V₄Mo₃Co in P4/mmm, no. 123 | PET-OMat-S (machine-learned potential) | Voigt–Reuss–Hill shear modulus: 58.16 GPa | aggregate Young's modulus Y (VRH): 159.7 GPa | elastic modulus C11: 325.7 GPa | elastic modulus C12: 154.2 GPa | elastic modulus C13: 143.6 GPa | elastic modulus C33: 345.6 GPa
gadolinium pyrosilicate in C2/m, no. 12 | DFT-PBEsol | Voigt–Reuss–Hill shear modulus: 52.45 GPa | aggregate Young's modulus Y (VRH): 139.6 GPa | largest atomic spin magnetic moment: 6.789 Bohr magnetons | νH: 0.331 | longitudinal wave velocity of the polycrystalline aggregate: 6.161 km s⁻¹ | aggregate shear-wave velocity VS: 3.100 km s⁻¹
Nb₄HgAlC₂ in P6̄m2, no. 187 | PET-OMat-S (machine-learned potential) | Voigt–Reuss–Hill shear modulus: 87.91 GPa | aggregate Young's modulus Y (VRH): 222.2 GPa | elastic modulus C11: 271.9 GPa | elastic modulus C12: 85.28 GPa | elastic modulus C13: 108.9 GPa | elastic modulus C33: 263.1 GPa
In₅SnAsP₂Te in P1, no. 1 | MACE-MPA-0 (machine-learned potential) | Voigt–Reuss–Hill shear modulus: 17.87 GPa | aggregate Young's modulus Y (VRH): 47.53 GPa | νH: 0.330 | longitudinal wave velocity of the polycrystalline aggregate: 3.684 km s⁻¹ | aggregate shear-wave velocity VS: 1.857 km s⁻¹ | Debye temperature from elastic constants: 198.0 K
CoTeCl in P2₁/m, no. 11 | rev-vdW-DF2 | Voigt–Reuss–Hill shear modulus: 20.57 GPa | aggregate Young's modulus Y (VRH): 51.95 GPa | νH: 0.263
Co₃CuNi₄ in Cm, no. 8 | PET-OMat-S (machine-learned potential) | Voigt–Reuss–Hill shear modulus: 86.42 GPa | aggregate Young's modulus Y (VRH): 225.0 GPa | νH: 0.302 | longitudinal wave velocity of the polycrystalline aggregate: 5.807 km s⁻¹ | aggregate shear-wave velocity VS: 3.094 km s⁻¹ | Debye temperature from elastic constants: 463.8 K
CsRb₂TcO₄ in I4̄2m, no. 121 | DFT-PBEsol | Voigt–Reuss–Hill shear modulus: 10.17 GPa | aggregate Young's modulus Y (VRH): 27.39 GPa | elastic modulus C11: 69.49 GPa | elastic modulus C12: 24.64 GPa | elastic modulus C13: 21.65 GPa | elastic modulus C33: 27.01 GPa
Al5P2As2Sb in C2, on the lattice of Ga5P2As2Sb | DFT-r2SCAN | Voigt–Reuss–Hill shear modulus: 44.94 GPa | aggregate Young's modulus Y (VRH): 113.6 GPa | νH: 0.265 | longitudinal wave velocity of the polycrystalline aggregate: 6.407 km s⁻¹ | aggregate shear-wave velocity VS: 3.626 km s⁻¹
ZrRhPdAg in Pmmm, no. 47 | PET-OMat-S (machine-learned potential) | Voigt–Reuss–Hill shear modulus: 73.45 GPa | aggregate Young's modulus Y (VRH): 191.3 GPa | νH: 0.302 | longitudinal wave velocity of the polycrystalline aggregate: 5.036 km s⁻¹ | aggregate shear-wave velocity VS: 2.682 km s⁻¹ | Debye temperature from elastic constants: 349.7 K
VFe₂Ni₃ in P4/mmm, no. 123 | MACE-MPA-0 (machine-learned potential) | Voigt–Reuss–Hill shear modulus: 92.93 GPa | aggregate Young's modulus Y (VRH): 241.2 GPa | elastic modulus C11: 328.6 GPa | elastic modulus C12: 97.80 GPa | elastic modulus C13: 146.0 GPa | elastic modulus C33: 363.1 GPa
WTi2Al3 in Amm2 | PET-OMat-S (machine-learned potential) | Voigt–Reuss–Hill shear modulus: 53.54 GPa | aggregate Young's modulus Y (VRH): 141.8 GPa | νH: 0.324 | longitudinal wave velocity of the polycrystalline aggregate: 5.713 km s⁻¹ | aggregate shear-wave velocity VS: 2.917 km s⁻¹ | Debye temperature from elastic constants: 387.3 K
Fe₂PtNi₄ in Imm2, no. 44 | EAM (force field) | Voigt–Reuss–Hill shear modulus: 57.06 GPa | aggregate Young's modulus Y (VRH): 153.8 GPa | νH: 0.347 | longitudinal wave velocity of the polycrystalline aggregate: 4.664 km s⁻¹ | aggregate shear-wave velocity VS: 2.255 km s⁻¹ | Debye temperature from elastic constants: 334.8 K
Ti₄CoAl₃ in Cm, no. 8 | PET-OMat-S (machine-learned potential) | Voigt–Reuss–Hill shear modulus: 44.20 GPa | aggregate Young's modulus Y (VRH): 117.6 GPa | νH: 0.330 | longitudinal wave velocity of the polycrystalline aggregate: 6.280 km s⁻¹ | aggregate shear-wave velocity VS: 3.161 km s⁻¹ | Debye temperature from elastic constants: 422.8 K
Ba2GaNbO6 in Fm-3m | MACE-MPA-0+D3(BJ) (machine-learned potential) | Voigt–Reuss–Hill shear modulus: 83.34 GPa | aggregate Young's modulus Y (VRH): 211.3 GPa | νH: 0.268 | longitudinal wave velocity of the polycrystalline aggregate: 6.290 km s⁻¹ | aggregate shear-wave velocity VS: 3.543 km s⁻¹ | Debye temperature from elastic constants: 494.8 K
CoPtNi4Al8 in P2/m | MACE-MPA-0 (machine-learned potential) | Voigt–Reuss–Hill shear modulus: 78.34 GPa | aggregate Young's modulus Y (VRH): 199.2 GPa | νH: 0.271 | longitudinal wave velocity of the polycrystalline aggregate: 6.378 km s⁻¹ | aggregate shear-wave velocity VS: 3.573 km s⁻¹ | Debye temperature from elastic constants: 495.8 K
Nb3Co2Cu in P4/mmm | MACE-MPA-0 (machine-learned potential) | Voigt–Reuss–Hill shear modulus: 44.91 GPa | aggregate Young's modulus Y (VRH): 123.4 GPa | elastic modulus C11: 218.6 GPa | elastic modulus C12: 131.0 GPa | elastic modulus C13: 140.1 GPa | elastic modulus C33: 208.1 GPa
Ti₅WFe₄ in P4/mmm, no. 123, at 4 GPa | MACE-MPA-0 (machine-learned potential) | Voigt–Reuss–Hill shear modulus: 80.74 GPa | aggregate Young's modulus Y (VRH): 214.1 GPa | elastic modulus C11: 313.6 GPa | elastic modulus C12: 135.3 GPa | elastic modulus C13: 148.6 GPa | elastic modulus C33: 353.7 GPa
ZrSi₅C₆ in P4̄m2, no. 115 | PET-MAD-S 1.6 (machine-learned potential) (remark: doubtful: the cell is unstable against strain in DFT) | Voigt–Reuss–Hill shear modulus: 108.8 GPa | aggregate Young's modulus Y (VRH): 275.3 GPa | elastic modulus C11: 434.6 GPa | elastic modulus C12: 18.17 GPa | elastic modulus C13: 128.3 GPa | elastic modulus C33: 339.6 GPa
Ni2AuCuN in P4/mmm | PET-OMat-S (machine-learned potential) | Voigt–Reuss–Hill shear modulus: 62.93 GPa | aggregate Young's modulus Y (VRH): 169.5 GPa | elastic modulus C11: 302.8 GPa | elastic modulus C12: 156.7 GPa | elastic modulus C13: 125.6 GPa | elastic modulus C33: 253.9 GPa
V₂Pd₃Au₃ in Fmmm, no. 69 | MACE-MPA-0 (machine-learned potential) | Voigt–Reuss–Hill shear modulus: 56.64 GPa | aggregate Young's modulus Y (VRH): 151.0 GPa | νH: 0.333 | longitudinal wave velocity of the polycrystalline aggregate: 4.175 km s⁻¹ | aggregate shear-wave velocity VS: 2.089 km s⁻¹ | Debye temperature from elastic constants: 275.8 K
SnPTe₃ in P1̄, no. 2 | PET-OMAD-S (machine-learned potential) | Voigt–Reuss–Hill shear modulus: 11.25 GPa | aggregate Young's modulus Y (VRH): 29.48 GPa | Γ-point frequency of the computational cell's topmost phonon branch: 271.5 cm-1 | total energy with respect to the P21/m-ordered phase: 17.78 meV per atom | νH: 0.311 | longitudinal wave velocity of the polycrystalline aggregate: 2.607 km s⁻¹
Nb₂TiGeC₄ in P3m1, no. 156, on the lattice of Nb2TiSiC4 | MACE-MPA-0 (machine-learned potential) | Voigt–Reuss–Hill shear modulus: 41.04 GPa | aggregate Young's modulus Y (VRH): 114.4 GPa | elastic modulus C11: 282.1 GPa | elastic modulus C12: 172.0 GPa | elastic modulus C13: 157.4 GPa | elastic modulus C33: 169.3 GPa
CrRh in R3̄m, no. 166 | MACE-MPA-0 (machine-learned potential) (remark: not the ground state) | Voigt–Reuss–Hill shear modulus: 112.7 GPa | aggregate Young's modulus Y (VRH): 279.6 GPa | relative energy E_rel (reference: Pmma structure): 130.1 meV per atom | νH: 0.241 | longitudinal wave velocity of the polycrystalline aggregate: 5.832 km s⁻¹ | aggregate shear-wave velocity VS: 3.406 km s⁻¹
Zr3Pt2NiSi3 in Imm2 | PET-OMat-S (machine-learned potential) | Voigt–Reuss–Hill shear modulus: 73.34 GPa | aggregate Young's modulus Y (VRH): 189.5 GPa | νH: 0.292 | longitudinal wave velocity of the polycrystalline aggregate: 5.524 km s⁻¹ | aggregate shear-wave velocity VS: 2.996 km s⁻¹ | Debye temperature from elastic constants: 378.2 K
YTi₃N₄ in P6₃/mmc, no. 194, on the lattice of YHf3N4 | PET-OMAD-S (machine-learned potential) | Voigt–Reuss–Hill shear modulus: 97.25 GPa | aggregate Young's modulus Y (VRH): 233.4 GPa | elastic modulus C11: 269.6 GPa | elastic modulus C12: 69.88 GPa | elastic modulus C13: 52.94 GPa | elastic modulus C33: 277.7 GPa
Ag3AuZn in C2/c | PET-OMat-S (machine-learned potential) | Voigt–Reuss–Hill shear modulus: 16.76 GPa | aggregate Young's modulus Y (VRH): 47.45 GPa | νH: 0.416 | longitudinal wave velocity of the polycrystalline aggregate: 3.209 km s⁻¹ | aggregate shear-wave velocity VS: 1.219 km s⁻¹ | Debye temperature from elastic constants: 159.3 K
Cu₂InAlSSe₃ in P1, no. 1 | PET-OMAD-S (machine-learned potential) | Voigt–Reuss–Hill shear modulus: 24.19 GPa | aggregate Young's modulus Y (VRH): 64.86 GPa | νH: 0.341 | longitudinal wave velocity of the polycrystalline aggregate: 4.418 km s⁻¹ | aggregate shear-wave velocity VS: 2.172 km s⁻¹ | Debye temperature from elastic constants: 260.1 K
Ti₃IrPt₂Si₃ in P3m1, no. 156 | MACE-MPA-0 (machine-learned potential) | Voigt–Reuss–Hill shear modulus: 33.62 GPa | aggregate Young's modulus Y (VRH): 93.25 GPa | elastic modulus C11: 202.4 GPa | elastic modulus C12: 118.5 GPa | elastic modulus C13: 110.5 GPa | elastic modulus C33: 162.7 GPa
B₇N₃P₃As in Imm2, no. 44 | PET-OMAD-S (machine-learned potential) | Voigt–Reuss–Hill shear modulus: 178.4 GPa | aggregate Young's modulus Y (VRH): 419.3 GPa | νH: 0.175 | empirical-model Hv: 26.93 GPa | longitudinal wave velocity of the polycrystalline aggregate: 11.11 km s⁻¹ | aggregate shear-wave velocity VS: 6.970 km s⁻¹
tetragonal lanthanum vanadate | MACE-MPA-0 (machine-learned potential) | Voigt–Reuss–Hill shear modulus: 33.88 GPa | aggregate Young's modulus Y (VRH): 91.95 GPa | elastic modulus C11: 175.9 GPa | elastic modulus C12: 36.81 GPa | elastic modulus C13: 78.24 GPa | elastic modulus C33: 264.1 GPa
K₂InScI₆ in R3, no. 146 | PET-OMAD-S (machine-learned potential) | Voigt–Reuss–Hill shear modulus: 2.56 GPa | aggregate Young's modulus Y (VRH): 7.23 GPa | elastic modulus C11: 20.60 GPa | elastic modulus C12: 13.84 GPa | elastic modulus C13: 10.42 GPa | elastic modulus C33: 14.54 GPa
KHCl₂ in R3̄m, no. 166, on the lattice of KHBr2 | AM05 | Voigt–Reuss–Hill shear modulus: 2.36 GPa | aggregate Young's modulus Y (VRH): 5.70 GPa | elastic modulus C11: 5.88 GPa | elastic modulus C12: 1.40 GPa | elastic modulus C13: 0.63 GPa